DFT results

HSE06 on r2SCAN geometries gives an O atom (bonded to 1 In and 2 Ga; 3.46 Å from the defect) at an O vacancy holding one H (charge -1; as H on metal; the missing O was bonded to 2 In and 1 Ga; nearest metals Ga at 1.7 Å, In at 2.6 Å, Ga at 3.2 Å, Zn at 3.3 Å and In at 3.5 Å) in InGaZnO$_{4}$ (amorphous, low density, 4.75 g/cm³) (remark: such values missed their lab check; a learned potential made the glass; it may ionize in a larger cell; metals trap two of the electrons, and in HSE06 such forms are almost never as stable as charge +1) a ¹⁷O quadrupolar coupling constant C_Q of 4.93 MHz.